Si3GeC4 in Amm2, orthorhombic was studied in DFT-r2SCAN, where its average volume per atom equals 11.2 Å³/atom.

Within DFT-PBEsol, MnCo5 in P4/mmm, tetragonal (remark: doubtful) is found to have an average volume per atom of 10.3 Å³/atom.

Within DFT-r2SCAN, Sc2ZrO in P63/mmc, hexagonal is found to have an average volume per atom of 17.4 Å³/atom.

AgLiCdSiSe3S in P1, triclinic was studied in PET-OMAD-S+D3(BJ) (machine-learned potential), where its average volume per atom equals 22.3 Å³/atom.